crystal	space group	system	method	remark	result	experiment
WTaSe3S	Pm	+1.5% biaxial (001) strain at constant perpendicular cell length	HSE06+D3(BJ)	-	mean biaxial stress (tension positive) 3.654 GPa	-
ZnMg3Cd2S6	Cm	-	GAM	-	V/N 24 Å³/atom	-
Hf2SnPtSe8	P3m1	-	HSE06	doubtful: it includes the strain energy of another functional's geometry	formation enthalpy -1.0 eV/atom	-
Ag2RbFrTeSe	C2/m	-	PBEsol	-	Hill-averaged shear modulus GH 15.85 GPa; Young's modulus (Voigt–Reuss–Hill average) 40.16 GPa; highest zone-center phonon frequency of the computed cell 165.7 1/cm; formation energy referenced to the P-3m1 phases of FrRbAg2Te2 and FrRbAg2Se2 5.599 meV atom⁻¹; polycrystalline Poisson's ratio ν (Hill average) 0.267; polycrystalline longitudinal sound velocity 2.844 km/s	-
Ga2In2Zn4SrBa	Amm2	using the BaSrMg4In2Ga2 cell parameters	r²SCAN+rVV10+SOC	-	electronic density of states near the Fermi level (within about 0.2 eV) 0.312 states/eV per atom	-
Zn7Se2S4Te	Cm	-	optB88-vdW	doubtful: it includes the strain energy of another functional's geometry	formation energy referenced to the Imm2 phases of Zn7Se6Te and Zn7S6Te 5.489 meV atom⁻¹	-
InAlCaO4	P21/m	-	HSE06	-	isotropic aggregate VS 3.170 km/s; Debye temperature (elastic) 460.5 K	-
Co4AgTa	F-43m	using the TaRhCo4 cell parameters	r²SCAN	doubtful	lowest optical-branch frequency at the BZ center (negative for an imaginary mode) -135.5 1/cm	-
SnCu2Te3	Imm2	-	r²SCAN	-	electronic density of states near the Fermi level (within about 0.2 eV) 0.092 states/eV per atom	-
InMn2C2	Cmmm	-	HSE06	not the ground state	computed bandgap 0.0 eV	-
La3CdO	Pm-3m	+1% strain applied along the [110] axis	r²SCAN	without LO-TO splitting	highest optical phonon frequency at Γ 338 1/cm	-
Sc3N	R-3c	-	PBEsol	-	electronic density of states near the Fermi level (within about 0.2 eV) 1.319 states/eV per atom	-
Ru3Ti2Zr	P4/mmm	-	PET-MAD-S 1.6 (machine-learned potential)	-	K0 145 GPa	-
ZrIn2N2	R-3m	-	r²SCAN+D3(BJ)	-	computed minimum direct band gap 0.320 eV	-
PtLiH	P4/mmm	-	LDA	-	formation enthalpy -0.5 eV/atom	-
bct Si	I4/mmm	-	PBEsol0	-	computed minimum direct band gap 1.560 eV	Si (phase not stated): smallest direct gap = 3.4 eV (4.2 K, at the Γ point)
ordered Hf0.75Ti0.25S2	C2/m	-	PET-OMAD-S (machine-learned potential)	-	V/N 21 Å³/atom	-
Ti2Pt2NiCuAl2	P-4m2	at 5 GPa	PET-OMat-S (machine-learned potential)	without LO-TO splitting	highest optical phonon frequency at Γ 333 1/cm	-
Ta3Pd	Pm-3n	-	LAK	-	V/N 18 Å³/atom	-
RhLiAgNaH6	F-43m	-	r²SCAN	-	V/N 9 Å³/atom	-
AlCu2Ba	R-3m	+1.5% strain applied along the [0001] axis	HSE06	-	lowest optical-branch frequency at the BZ center (negative for an imaginary mode) 50.77 1/cm	-
GaIn2Y6P3	C2/m	under biaxial strain of +1% in the (010) plane	PET-OMat-S (machine-learned potential)	-	lowest optical-branch frequency at the BZ center (negative for an imaginary mode) 46.12 1/cm	-
Bi3Rh4Mn4Sb	P-43m	-	PBEsol	-	K0 115 GPa	-
SnBaTeO6	P-6c2	-	PBEsol	-	hole effective mass (harmonic mean over directions) 1.927 m_e; Hill-averaged shear modulus GH 37.09 GPa; Young's modulus (Voigt–Reuss–Hill average) 97.85 GPa; C11 187.9 GPa; C12 102.3 GPa	-